Simulation summary

crystal & symmetry & system & functional & remark & result \\
\hline
Cl6 Cs1 Sn1 Y1 & P312, no. 149 & under biaxial strain of -1.5% in the (0001) plane & r²SCAN & - & energy relative to the unstrained cell 1.295 meV/atom; mean in-plane stress, positive in tension -0.370 GPa \\
CrSi$_2$ (chromium disilicide) & Fddd, no. 70 & under biaxial strain of +2% in the (001) plane & r2SCAN+rVV10 & - & energy relative to the unstrained cell 9.742 meV/atom; mean in-plane stress, positive in tension 6.474 GPa \\
BiSBr (bismuth sulfobromide) & P2$_1$/m, no. 11 & under biaxial strain of +0.8% in the (100) plane & r2SCAN+D3(BJ) & - & energy relative to the unstrained cell 0.363 meV/atom; mean in-plane stress, positive in tension 0.235 GPa \\
Cr3N2 & R-3m & -1.6% uniaxial strain along [1-100] & MACE-MPA-0 (machine-learned potential) & - & energy relative to the unstrained cell 1.993 meV/atom; uniaxial stress, positive in tension -4.628 GPa \\
Cu2GaBTe4 & I-4 & +0.5% uniaxial strain along [100] & PBEsol & - & energy relative to the unstrained cell 0.114 meV/atom; uniaxial stress, positive in tension 0.307 GPa \\
Ga1 Mg1 Ru1 & Pmmm, no. 47 & under biaxial strain of +1.6% in the (100) plane & MACE-MPA-0 (machine-learned potential) & - & energy relative to the unstrained cell 3.489 meV/atom; mean in-plane stress, positive in tension 1.870 GPa \\
ZrS$_2$ (zirconium disulfide) & R-3m, no. 166 & under biaxial strain of -3% in the (0001) plane & rev-vdW-DF2 & - & energy relative to the unstrained cell 21.45 meV/atom; mean in-plane stress, positive in tension -5.072 GPa \\
Al1 B1 In1 P3 & Cm, no. 8 & ε = +2.4% along [010], all other strain components zero & WC & - & energy relative to the unstrained cell 4.761 meV/atom; uniaxial stress, positive in tension 3.551 GPa \\
S1 Se5 Zr3 & P3m1, no. 156 & under biaxial strain of +2% in the (0001) plane & GFN1-xTB (tight binding) & doubtful: it relaxed to a cell whose proportions differ from the given one's by over 8% & energy relative to the unstrained cell 5.627 meV/atom; mean in-plane stress, positive in tension 1.814 GPa \\
Ca1 S3 Sn2 & I4/mmm, no. 139 & ε = +1.5% along [100], all other strain components zero & r²SCAN & - & energy relative to the unstrained cell 1.459 meV/atom; uniaxial stress, positive in tension 1.528 GPa \\
Sc3S4 & I4/mmm & +1.6% biaxial strain in the (100) plane & PET-MAD-S 1.6 (machine-learned potential) & - & energy relative to the unstrained cell 6.201 meV/atom; mean in-plane stress, positive in tension 3.016 GPa \\
Cu$_2$GeS$_3$ (copper germanium sulfide) & Imm2, no. 44 & uniaxially strained by -1.5% along [010] & MACE-MPA-0 (machine-learned potential) & - & energy relative to the unstrained cell 1.211 meV/atom; uniaxial stress, positive in tension -1.379 GPa \\